Computed values

When tetragonal AuBS₂ [I4̄2d, #122] is calculated with PBE (remark: doubtful), the average Au-site bond length (4 nearest neighbors) is 2.509 angstrom.

When monoclinic AuGa₂AlP₄ [Pm, #6] is calculated with PBE, the average Au-site bond length (4 nearest neighbors) is 2.425 angstrom.